Calculated properties

1. ordered MgPb2Te0.5S0.5Se2 [C2/m]: PET-MAD-S 1.6 (machine-learned potential) volume 27.0 Å³ per atom
2. LaYS2 [R-3m]: r²SCAN volume 23.2 Å³ per atom